First-principles data

Within HSE, C on Si's site with added F near the interface of SiO2 on the polar faces of 4H-SiC (0.8 Å into the 4H-SiC from interface 1, the Si face, (0001), of 4H-SiC against SiO2) (remark: one site in one model) is found to have a total spin magnetisation in charge state 0 of 1 Bohr magnetons and a highest Hirshfeld atomic spin density, on C, q = 0 of 0.65 Bohr magnetons.
Within HSE06+D3(BJ), the oxygen vacancy with added NH near the interface of amorphous HfO2 on monolayer WS2 (1.1 Å into the amorphous HfO2 from interface 1) (remark: one site in one model) is found to have a total spin magnetisation in charge state +1 of 1 Bohr magnetons and a highest Hirshfeld atomic spin density, on N, q = +1 of 0.70 Bohr magnetons.
Within rev-vdW-DF2 on r²SCAN+rVV10 geometries, one O atom on free-standing graphene with a trivacancy (where it lands) (remark: bonds of the sheet break open; an electronic state is unsure; the spin state depends on the k-mesh) is found to have a net magnetic moment of 1.99 Bohr magnetons.
N on As's site with added H near the interface of Al2O3 on As-terminated In0.5Ga0.5As(001) (3.8 Å into the In0.5Ga0.5As from interface 1, the upper As-terminated (001) face of In0.5Ga0.5As against Al2O3) was studied in HSE (remark: one site in one model), where its total spin magnetisation in charge state 0 equals 1 Bohr magnetons and its highest Hirshfeld atomic spin density, on Ga, q = 0 equals 0.37 Bohr magnetons.
a Ga vacancy near the interface of pseudomorphic Al0.25Ga0.75N on GaN(0001) (3.6 Å into the GaN from interface 1, the Ga face, (0001), of GaN against Al0.25Ga0.75N, at a site bonded to 4 N) was studied in HSE (remark: one site in one model), where its total spin magnetisation in charge state -3 equals 0.00 Bohr magnetons and its shortest N–N internuclear distance across the vacancy with defect charge q = -3 equals 3.49 Å.
Within HSE, a single Si vacancy in the near-interface region of HfSiO4 on (001)-oriented Si (8.6 Å into the Si from interface 1, the upper (001) face of Si against HfSiO4, at a site bonded to 4 Si) (remark: one site in one model; the defect moves or rebonds away from this site) is found to have a total spin magnetisation in charge state -1 of 1 Bohr magnetons, a shortest Si–Si internuclear distance across the vacancy with defect charge q = -1 of 2.42 Å and a highest Hirshfeld atomic spin density, on Si, q = -1 of 0.45 Bohr magnetons.
Within HSE, interstitially incorporated H close to where the Al2O3 film meets the 4H-SiC(0001) substrate (4.6 Å into the amorphous Al2O3 from interface 2, the C face, (000-1), of 4H-SiC against Al2O3, bonded to 1 O at charge +1, bonded to 1 O at charge -1) (remark: one site in one model) is found to have a total spin magnetisation in charge state +1 of 0.00 Bohr magnetons, a length of the shortest bond formed by the H atom, with O, charge state +1 of 0.964 Å and an IAO-based partial atomic charge on H at total charge +1 of 0.38 e.
an O vacancy near the interface of amorphous Al2O3 on ZnO(11-20) (5.5 Å into the ZnO from interface 1, at a site bonded to 4 Zn) was studied in HSE (remark: one site in one model), where its total spin magnetisation in charge state 0 equals 0.00 Bohr magnetons and its shortest Zn–Zn internuclear distance across the vacancy with defect charge q = 0 equals 2.84 Å.
Within HSE, a Si dangling bond (backed by three Si, a model of the Pb1 centre) with added Br near the interface of Si4O5N2 on a Si(001) substrate (1.1 Å into the Si from interface 2) (remark: one site in one model) is found to have a total spin magnetisation in charge state 0 of 0.00 Bohr magnetons, a length of the shortest bond formed by the Br atom, with Si, charge state 0 of 2.223 Å and an IAO-based partial atomic charge on Br at total charge 0 of -0.13 e.
Within HSE, an interstitial H atom near the interface of Al2SiO5 with GaN(0001) (0.3 Å into the GaN from interface 2, the N face, (000-1), of GaN against Al2SiO5, bonded to 1 N at charge +1, bonded to 1 Si at charge -1) (remark: one site in one model) is found to have a total spin magnetisation in charge state -1 of 0.00 Bohr magnetons, a length of the shortest bond formed by the H atom, with Si, charge state -1 of 1.422 Å and an IAO-based partial atomic charge on H at total charge -1 of -0.20 e.
Within HSE, interstitial O atom in the vicinity of the a-HfO2/a-InGa3Zn2O8 interface (5.9 Å into the amorphous InGa3Zn2O8 from interface 1, bonded to 1 Ga + 1 O + 1 Zn at charge 0, bonded to 3 Ga at charge -2) (remark: one site in one model; its depth differs with its charge) is found to have a total spin magnetisation in charge state -2 of 0.00 Bohr magnetons, a length of the shortest bond formed by the O atom, with Ga, charge state -2 of 1.835 Å and an IAO-based partial atomic charge on O at total charge -2 of -0.80 e.
an O vacancy with Mg in place of Hf beside it near the interface of amorphous HfO2 on amorphous SiO2 (1.2 Å into the amorphous HfO2 from interface 1) was studied in HSE (remark: one site in one model), where its total spin magnetisation in charge state -1 equals 1 Bohr magnetons and its highest Hirshfeld atomic spin density, on Hf, q = -1 equals 0.34 Bohr magnetons.
Within HSE, Pd_i (intralayer) in free-standing monolayer 2H-MoSe2 (remark: the same atoms are lower as another defect; such sites, shapes and spins missed their lab check) is found to have a net magnetic moment from spin at q = 0 of 2 Bohr magnetons, a minimum Pd–Se distance for defect charge 0 of 2.37 Å, a Bader (QTAIM) charge of the Pd atom, q = 0 of -0.13 e, a minimum Pd–Se distance for defect charge -1 of 2.36 Å, a Bader (QTAIM) charge of the Pd atom, q = -1 of -0.18 e and a minimum Pd–Se distance for defect charge -2 of 2.35 Å.
Within HSE, oxygen vacancy near the SiO2/Si(110) interface (2.4 Å into the amorphous SiO2 from interface 1, at a site bonded to 2 Si) (remark: one site in one model) is found to have a total spin magnetisation in charge state 0 of 0.00 Bohr magnetons and a shortest Si–Si internuclear distance across the vacancy with defect charge q = 0 of 2.43 Å.
Within HSE, C on Ga's site with added H near the interface of Si3N4 on the polar faces of GaN (3.7 Å into the GaN from interface 1, the Ga face, (0001), of GaN against Si3N4) (remark: one site in one model; the passivant doesn't stay bonded at the defect) is found to have a total spin magnetisation in charge state +1 of 1 Bohr magnetons and a highest Hirshfeld atomic spin density, on C, q = +1 of 0.48 Bohr magnetons.
Si_Se defect in a free-standing 1T-HfSe2 monolayer was studied in HSE (remark: such sites, shapes and spins missed their lab check), where its net magnetic moment from spin at q = +2 equals 0.0 Bohr magnetons, its minimum Si–Se distance for defect charge +2 equals 2.43 Å, its Bader (QTAIM) charge of the Si atom, q = +2 equals 0.12 e, its net magnetic moment from spin at q = +1 equals 1 Bohr magnetons, its minimum Si–Se distance for defect charge +1 equals 2.51 Å and its Bader (QTAIM) charge of the Si atom, q = +1 equals -0.36 e.
Within HSE, a Ge dangling bond (backed by three Ge) with added NH2 near the GeO2/Ge(001) interface (1.4 Å into the Ge from interface 2) (remark: one site in one model; the passivant also bonds to other atoms; its depth differs with its charge) is found to have a total spin magnetisation in charge state 0 of 0.00 Bohr magnetons.
a Si dangling bond (backed by three O) with added Cl near the interface of SiO2 on Si0.5Ge0.5(001) strained to Si (3.2 Å into the amorphous SiO2 from interface 2) was studied in HSE (remark: one site in one model), where its total spin magnetisation in charge state 0 equals 0.00 Bohr magnetons, its length of the shortest bond formed by the Cl atom, with Si, charge state 0 equals 2.030 Å and its IAO-based partial atomic charge on Cl at total charge 0 equals -0.31 e.
a silicon vacancy near the interface of SiO2 with the (001) surface of relaxed Si0.75Ge0.25 (1.2 Å into the Si0.75Ge0.25 from interface 1, at a site bonded to 1 Ge + 1 O + 2 Si) was studied in HSE (remark: one site in one model), where its total spin magnetisation in charge state +2 equals 0.00 Bohr magnetons and its closest O···Ge approach across the vacancy at charge state +2 equals 2.09 Å.
Within HSE, oxygen vacancy near the HfO2/GaAs(110) interface (0.8 Å into the amorphous HfO2 from interface 1, the upper (110) face of GaAs against HfO2, at a site bonded to 1 Ga + 2 Hf) (remark: one site in one model) is found to have a total spin magnetisation in charge state -1 of 1 Bohr magnetons, a closest Ga···Hf approach across the vacancy at charge state -1 of 3.00 Å and a highest Hirshfeld atomic spin density, on Ga, q = -1 of 0.27 Bohr magnetons.
Within HSE, interstitial H near the interface of SiO2 on relaxed Si0.25Ge0.75(001) (8.6 Å into the Si0.25Ge0.75 from interface 1, bonded to 1 Ge + 1 Si at charge +1, bonded to 1 Si at charge -1) (remark: one site in one model) is found to have a total spin magnetisation in charge state -1 of 0.00 Bohr magnetons, a length of the shortest bond formed by the H atom, with Si, charge state -1 of 1.585 Å and an IAO-based partial atomic charge on H at total charge -1 of -0.20 e.
one Br atom on free-standing monolayer 1H-MoS2 with O in place of one S of the upper face (at the transition state for passing through) was studied in rev-vdW-DF2 on r²SCAN+rVV10 geometries (remark: bonds of the sheet break open; new bonds form within the sheet), where its net magnetic moment equals 1 Bohr magnetons.
Within HSE, interstitial H atom in the vicinity of the a-Al2O3/a-Si3N4 interface (2.4 Å into the amorphous Si3N4 from interface 2, bonded to 1 N at charge +1, bonded to 1 Si at charge -1) (remark: one site in one model) is found to have a total spin magnetisation in charge state -1 of 0.00 Bohr magnetons, a length of the shortest bond formed by the H atom, with Si, charge state -1 of 1.443 Å and an IAO-based partial atomic charge on H at total charge -1 of -0.12 e.
near-interfacial V_Al defect containing 3 added H atoms, a-Al2O3 on a-InGaZnO4 (1.8 Å into the amorphous Al2O3 from interface 1) was studied in HSE (remark: one site in one model), where its total spin magnetisation in charge state 0 equals 0.00 Bohr magnetons.
V_O near the a-La2O3/a-SiO2 interface (4.9 Å into the amorphous La2O3 from interface 1, at a site bonded to 4 La) was studied in HSE (remark: one site in one model), where its total spin magnetisation in charge state -2 equals 0.00 Bohr magnetons, its shortest La–La internuclear distance across the vacancy with defect charge q = -2 equals 4.63 Å and its highest Hirshfeld atomic spin density, on La, q = -2 equals 0.07 Bohr magnetons.
Within HSE, P_In defect close to the pseudomorphic In0.5Ga0.5As-on-InP(001) interface (1.0 Å into the InP from interface 1, at a site bonded to 2 As + 2 P) (remark: one site in one model) is found to have a total spin magnetisation in charge state 0 of 0.00 Bohr magnetons, a d_min of the P atom (bond to P, q = 0) of 2.280 Å and an IAO-based partial atomic charge on P at total charge 0 of 0.15 e.
one H2 molecule on free-standing graphene with a trivacancy (in its physisorption well) was studied in RPBE-D3(0) on r²SCAN+rVV10 geometries (remark: the molecule can also react with the sheet), where its net magnetic moment equals 1 Bohr magnetons.
Within HSE, interstitial O near the interface of amorphous HfO2 on amorphous Al2O3 (5.1 Å into the amorphous Al2O3 from interface 2, bonded to 2 O at charge +2, bonded to 3 Al at charge -2) (remark: one site in one model; the defect moves or rebonds away from this site) is found to have a total spin magnetisation in charge state -2 of 0.00 Bohr magnetons, a length of the shortest bond formed by the O atom, with Al, charge state -2 of 1.782 Å and an IAO-based partial atomic charge on O at total charge -2 of -0.89 e.
an O vacancy with added N near the interface of SiO2 on GaN(1-100) (0.7 Å into the amorphous SiO2 from interface 1) was studied in HSE (remark: one site in one model; the defect moves or rebonds away from this site), where its total spin magnetisation in charge state +2 equals 1 Bohr magnetons, its length of the shortest bond formed by the N atom, with O, charge state +2 equals 1.348 Å, its IAO-based partial atomic charge on N at total charge +2 equals -0.26 e and its highest Hirshfeld atomic spin density, on N, q = +2 equals 0.61 Bohr magnetons.
Within HSE, a single Si vacancy in the near-interface region of Si3N4 on (111)-oriented Si (3.7 Å into the Si from interface 1, at a site bonded to 4 Si) (remark: one site in one model) is found to have a total spin magnetisation in charge state +2 of 0.00 Bohr magnetons and a shortest Si–Si internuclear distance across the vacancy with defect charge q = +2 of 3.84 Å.
Within HSE, N on O's site near the interface of amorphous Al2O3 on amorphous InGa3Zn2O8 (1.1 Å into the amorphous InGa3Zn2O8 from interface 1, at a site bonded to 2 Ga + 1 In) (remark: one site in one model) is found to have a total spin magnetisation in charge state +1 of 0.00 Bohr magnetons, a length of the shortest bond formed by the N atom, with O, charge state +1 of 1.476 Å and an IAO-based partial atomic charge on N at total charge +1 of -0.64 e.
an As vacancy with added H near the Al2O3/Ga-terminated GaAs(001) interface (1.7 Å into the GaAs from interface 1, the upper cation-terminated (001) face of GaAs against Al2O3) was studied in HSE (remark: one site in one model; the passivant doesn't stay bonded at the defect; its depth differs with its charge), where its total spin magnetisation in charge state 0 equals 0.00 Bohr magnetons, its length of the shortest bond formed by the H atom, with O, charge state 0 equals 1.006 Å and its IAO-based partial atomic charge on H at total charge 0 equals 0.39 e.